A Ga atom (bonded to 5 O; 2.65 Å from the defect) at an O vacancy (charge 0; the missing O was bonded to 1 In, 2 Ga and 1 Zn; nearest metals In at 1.6 Å, Ga at 1.6 Å, Ga at 2.7 Å, Zn at 3.1 Å and Ga at 3.2 Å) in amorphous InGaZnO_x (In/Ga/Zn molar ratio 3/2/1) was studied in LAK on r2SCAN geometries (remark: such values missed their lab check; a learned potential made the glass; the structure isn't a minimum in HSE06), where its gallium-71 quadrupolar coupling C_Q equals 27.8 MHz. the dissociation of adsorbed MoF₆ into adsorbed MoF₅ and F on Mo-covered, Si-terminated tetragonal MoSi₂(112) (19.4 Mo nm⁻²) (surface cell area 1.24 nm²) was studied in harmonic transition-state theory on RPBE//rev-vdW-DF2 (remark: an adsorbed state may be short-lived; may be too fast, as any rise to the separated fragments isn't counted; further bonds break past the saddle), where its log10 k_f(200 °C) in s⁻¹ equals 13.0, its log10 k_f(300 °C) in s⁻¹ equals 13.0 and its log10 k_f(400 °C) in s⁻¹ equals 13.0. Within LAK with a full core hole on r2SCAN geometries, an O atom (neighbours Ga at 1.94 Å (which has 4 O), Ga at 2.00 Å (4 O), In at 2.16 Å (6 O), In at 2.52 Å (6 O); 1.98 Å from the defect) at an O vacancy (charge 0; the missing O was bonded to 1 In and 2 Ga; nearest metals In at 1.6 Å, Ga at 1.8 Å, Ga at 2.1 Å, In at 2.9 Å and In at 3.6 Å) in amorphous In-Ga-Zn oxide (In:Ga:Zn = 2:3:1) (1 eV broadening, energy scale calibrated to ZnO's measured peak) (remark: not checked against measurements; a learned potential made the glass) is found to have an O K-edge XANES peak height (absolute cross section, peak 1 of 4) of 0.98 Mb, a σ_peak (O K-edge, 2nd of 4 peaks) of 0.95 Mb, an O K-edge XANES intensity at the top of peak 3 of 4 (as a cross section) of 0.39 Mb and an O K-edge NEXAFS peak height (absolute cross section, 4th of 4 peaks) of 0.42 Mb. Within HSE06 ΔSCF on r2SCAN geometries, Sr_La–Hᵢ in hexagonal lanthanum oxide [P3̄m1] (charge 0, atom: O with 3 La at 2.34 to 2.42 Å and 1 Sr at 2.44 Å, 2.4 Å from the defect) (remark: such values missed their lab check) is found to have a ΔE_B(O 1s) relative to the same site in the perfect lattice of -0.16 eV and an O 1s BE shift referenced to the mean over O sites in the pristine host of -0.03 eV. the reaction Al(N(CH3)2)2(iPr-amd)* → Al(N(CH3)2)(iPr-amd)* + N(CH3)2* on Al-terminated Ni2Al3(10-11) (iPr-amd: N,N'-diisopropylacetamidinate) was studied in harmonic transition-state theory on rev-vdW-DF2 (remark: this method missed its lab check on barriers), where its log10 k_f(200 °C) in s⁻¹ equals 8.9, its log10 k_f(300 °C) in s⁻¹ equals 9.7, its log10 k_f(400 °C) in s⁻¹ equals 10.2, its log10 of the reverse reaction rate per site in s⁻¹ at unit coverages and 300 °C equals 2.6 and its log10 of the reactive sticking probability at 300 °C equals 0.0. Mg_Si–Si_N in β-silicon nitride (charge 0, spin 1/2, on the N site with 3 Si at a mean 1.73 Å, about Cs symmetry, nucleus: Si with 3 N at 1.75 to 1.76 Å, with the most spin) was studied in r2SCAN on HSE06 geometries, where its net spin within the atom's Voronoi cell equals 0.274 electrons. The etch step CCl4(g) → CCl3 (on 2 Ga) + Cl (on 1 Ga), where the CCl3 is held only through its Cl, with no bond from its C to the surface (CCl4 breaking its C-Cl bond) on bare GaN(101̄0) slab (0.99 nm² surface cell) was studied in r2SCAN+rVV10 (remark: not checked against measurements; a structure isn't fully relaxed; the path was followed in a higher electronic state), where its E(TS) − E(adsorbed reactants) equals 0.39 eV, its TS energy relative to isolated reactants equals -0.45 eV and its overall activation energy (maximum energy increase from any state to any subsequent state) equals 0.39 eV. Within PBE0-D3(BJ)/SMD//B3LYP-D4 with no outer waters, the complexation of aqueous TaO(OH)₃(H₂O)₂ by C₆H₉N₃O₂ to form TaO(C₆H₈N₃O₂)(OH)₂ plus 3 H₂O (ligand, in any protonation state: L-histidinate) (remark: not checked against measurements, and ωB97M-V/SMD's mean absolute error on binding constants is 9.3 log units) is found to have a decimal logarithm of the equilibrium constant K at 25 °C of 10.3. Within r2SCAN-D4/SMD//B3LYP-D4, the aqueous cleavage of the Si-Si bond of Si(OH)3-SiH2SiH3 (a cluster model of silicon) by F⁻ (3 further explicit waters, etchant at 1 mol/L, associative path) (remark: this method missed its lab check) is found to have a relative Gibbs energy of the post-reaction complex (25 °C, separated reactants as zero) of -83.1 kJ mol⁻¹. Within r2SCAN on HSE06 geometries, Be_Al–Ti_Al in wurtzite aluminum nitride (charge +1, spin 1/2, about Cs symmetry, nucleus: Al with 4 N at 1.89 to 1.90 Å, 2.84 Å from the atom with the most spin) (remark: the isotropic part lacks core polarization) is found to have a ²⁷Al isotropic hyperfine coupling constant of 7.34 MHz and a ²⁷Al anisotropic hyperfine constant b (A∥ = a + 2b) of 0.39 MHz. An O atom (bonded to 1 Ga and 2 Zn; to 1 Ga and 3 Zn without the defect; 3.27 Å from the defect) at interstitial H (charge +1; as a hydroxyl; nearest metals Zn at 2.4 Å, Ga at 2.7 Å, Zn at 2.8 Å, Ga at 2.8 Å and Zn at 2.9 Å) in amorphous InGaZnO4 of low density (5.53 g/cm³) was studied in r2SCAN (remark: not checked against measurements; a learned potential made the glass; without the cell's charged background, about 0.2 eV higher per unit of positive charge; with the core hole its sign may differ), where its initial-state O 1s core-level binding energy shift relative to the O average in the defect-free film equals 0.07 eV and its initial-state O 1s core-level shift (CLS) from the same atom's binding energy in the pristine structure equals -0.29 eV. Within transition-state theory on r2SCAN+rVV10, a single adatom of Co on the Ir(111) substrate capped with one pseudomorphic Ru layer (remark: not checked against measurements; the program warned about an electronic state; the added element's arrangement is assumed) is found to have a per-path rate constant for hopping in the lowest-barrier direction at 25 °C of 1.5e+08 s⁻¹, a per-path rate constant for hopping in the lowest-barrier direction at 100 °C of 1.1e+09 s⁻¹, a per-path rate constant for hopping in the lowest-barrier direction at 250 °C of 1.1e+10 s⁻¹ and a per-path rate constant for hopping in the lowest-barrier direction at 400 °C of 3.9e+10 s⁻¹.